First-principles data

1. Ba3SrS [#221]: r2SCAN+rVV10 bulk modulus 18 GPa
2. CrSb(PO4)2 [#11]: r2SCAN+U bulk modulus 62 GPa